1. 1T-platinum disulphide (P-3m1, #164): r2SCAN+rVV10 S vacancy formation energy E_vac at the surface 2.01 eV
2. I-copper tungsten sulfide: r2SCAN+rVV10 S vacancy formation energy E_vac at the surface 3.26 eV
3. 3R-moly disulfide: r2SCAN+rVV10 S vacancy formation energy E_vac at the surface 0.90 eV
4. In2Mg2S5 (P-3m1, #164), element: S: r2SCAN+rVV10 S vacancy formation energy E_vac at the surface 2.64 eV